Compound, Symmetry, Method, Calculated VBM–CBM gap [eV], observed
zinc-blende GaN, -, PBEsol+D3(BJ), 1.98, "band gap 3.23 eV (zincblende, 298 K)"
Nb₃Ta₃CP₅, "R32, rhombohedral", DFT (LDA), 0.00, -